Simulation summary

When gaseous PbH2 (name: lead dihydride) is calculated with ωB97X-D3(BJ), the distance between the central Pb atom and a coordinating H atom is 1.830 Å and the H–Pb–H angle is 91 °.